In2AlN3 in P-3m1, trigonal was studied in SCAN, where its theoretical direct band gap equals 1.581 eV.

YSc2AlN4 in Cmmm, orthorhombic ((010) plane strained biaxially by +3.6%) was studied in v2-sregTM, where its theoretical direct band gap equals 0.407 eV.

Within HSE06, BaCd2S3 in Immm, orthorhombic (at the lattice parameters of BaSr2S3) is found to have a theoretical direct band gap of 1.335 eV.

BeZnSe2 in Pna2_1, orthorhombic was studied in B1WC, where its theoretical direct band gap equals 3.547 eV.